With r²SCAN+rVV10, we obtain for C₁₂H₁₈N₂O₄ (P-1) a formation energy from the elements of -0.29 eV/atom.